{"formula": "Pd8Zr4Y3", "sg": "I4/mmm, No. 139", "xc": "r2SCAN meta-GGA", "volume [Å^3/atom]": 19}
{"formula": "Sr4PCl5", "sg": "Immm", "xc": "r2SCAN+rVV10", "net magnetic moment μ [μ_B/atom]": 0.0}
{"formula": "Na2SiTeO6", "sg": "P-1, No. 2", "xc": "DFT (PBE)", "calculated minimum direct energy gap [eV]": 2.46}
{"formula": "KSiBO4", "sg": "P31c, No. 159", "case": "gap: HSE06, wavelength: 193, thickness: 500", "xc": "PBE with spin-orbit coupling, by independent particles and with the shift to HSE06's gap", "ε∞ (IPA+SOC)": 2.58}
{"formula": "ScCu2P2", "sg": "P-3m1", "case": "(01-11) surface", "xc": "RPBE", "E_ads(H) from RPBE [eV]": 0.00, "energy of adsorption of CH3 (GGA-RPBE) [eV]": 0.79, "H adsorption energy minus CH3 adsorption energy (RPBE) [eV]": -0.79}
{"formula": "ordered Mg0.5Zn0.5O", "sg": "R-3m, No. 166", "xc": "r2SCAN meta-GGA", "theoretical density [g cm⁻³]": 5.32, "energy above the convex hull of competing phases [meV atom⁻¹]": 50, "energy of cohesion [eV/atom]": 4.47}
{"formula": "pyrazine-bridged coordination polymer [Zn(SiF6)(C4H4N2)2] strained by −1%", "xc": "The DFT code (rVV10)", "pore limiting diameter (PLD) [Å]": 3.44, "E_bind(CO2) [kJ/mol]": 57.1, "E_bind(C2H2) [kJ/mol]": 61.2, "magnitude of the Xe adsorption energy [kJ/mol]": 46.2}
{"formula": "ThTe2I2", "sg": "C2/m, No. 12", "xc": "vdW-DF3-opt2", "calculated minimum direct energy gap [eV]": 0.62}
{"formula": "PbOF", "sg": "C2/c, No. 15", "xc": "optB86b-vdW", "theoretical density [g cm⁻³]": 8.82, "energy above the convex hull of competing phases [meV atom⁻¹]": 89}
{"formula": "Cu/Pd(100) grown at −2% strain, 300 K and 0.02 ML s⁻¹", "xc": "DFT (PBE)", "energy barrier for adatom migration on a terrace [eV]": 0.634, "step-descent barrier [eV]": 0.487}
{"formula": "Pt(substrate)/Ni1/Co3/Pt1/Zn1 strained by −2.5%", "xc": "DFT (PBEsol)", "magnet + cap strain energy [J/m²]": 2.42}
{"formula": "hexagonal NiSe", "sg": "P63/mmc", "lab value": "density 7.2 g/cm³ (hexagonal, 298 K); NiSe (phase not stated): cohesive energy 728 kJ/mol (heats of formation)", "xc": "r2SCAN meta-GGA", "theoretical density [g cm⁻³]": 7.08, "energy above the convex hull of competing phases [meV atom⁻¹]": -13, "energy of cohesion [eV/atom]": 3.94}
{"formula": "VZnLiS4(101) surface", "sg": "I-4, No. 82", "xc": "r2SCAN+rVV10", "remark": "may be polar", "surface formation energy [J/m²]": 0.4}
{"formula": "Al2NpSi", "sg": "P4/mmm, No. 123", "xc": "r2SCAN meta-GGA", "volume [Å^3/atom]": 18}
{"formula": "ScSrSb", "sg": "I4/mmm, No. 139", "xc": "r2SCAN+rVV10", "weighted surface energy γ̄ (Wulff shape) [J/m²]": 0.69, "Wulff area fraction of the main facet family [%]": 45, "equilibrium crystal shape (ECS) flatness": 1.65, "crystal elongation from the Wulff construction": 1, "5 nm particle formation energy [eV/atom]": -0.815}
{"formula": "BAs grown at 900 °C (anion share 1) with Be at a doping level of 10^18.05 cm⁻³", "xc": "r2SCAN", "log10 of the free hole concentration p in cm⁻³": 17.90, "thermal ionisation energy of the acceptor [eV]": 0.0464, "log10 dopant solubility [cm^-3]": 19.52, "μ − μ_sat [eV]": -0.618}